Computed values

When antisite rhodium on the tantalum sublattice in Sr2RhTaO6 in I4/m (in the growth that favours it most) is calculated with r²SCAN with HSE06 band edges (remark: further charges may be stable), the defect formation energy E^f for a mid-gap Fermi level is -0.12 eV.

We ran r²SCAN+rVV10 with HSE06 band edges on iron replacing copper in CuIn3P2Te2 in P-4m2 (in the growth that favours it most) and found that its defect formation energy E^f for a mid-gap Fermi level is 1.47 eV.

We ran r²SCAN with HSE06 band edges on antisite sulfur on the cadmium sublattice in Mg2CdS3 in Fdd2 (in the growth that favours it most) and found that its defect formation energy E^f for a mid-gap Fermi level is 2.16 eV.

We ran r²SCAN with HSE06 band edges on N on O's site in Sr2Bi2O7 in Imma (site 4e at 0 0.25 0.85, in equilibrium with the phases into which the crystal would decompose) (remark: further charges may be stable) and found that its defect formation energy E^f for a mid-gap Fermi level is 2.91 eV.